DFT results

At the r2SCAN level, CaCdZn (space group Imm2) shows a net moment of 0.0 μB/atom.